Calculated properties

Within RPBE, a single Co adatom at a B step (with a triangular microfacet) of Rh(111) (remark: the same calculation in r2SCAN+rVV10 missed its lab check on metal adatoms) is found to have a ΔE_ads at the bottom of the step, from the free atom (negative for exothermic adsorption) of -3.818 eV.
an Cu self-adatom at a close-packed step on Cu(100), Sn impurities filling alternate edge positions was studied in DFT (PBEsol) (remark: the same calculation in r2SCAN+rVV10 missed its lab check on metal adatoms; the adatom is metastable, as it's lower once it enters or rearranges the surface; the added element's arrangement is assumed), where its ΔE_ads at the bottom of the step, from the free atom (negative for exothermic adsorption) equals -3.784 eV.
Within RPBE, a single Ru adatom at a close-packed step of Ir(100) (remark: the same calculation in r2SCAN+rVV10 missed its lab check on metal adatoms; functionals disagree on its spin) is found to have a ΔE_ads at the bottom of the step, from the free atom (negative for exothermic adsorption) of -5.648 eV.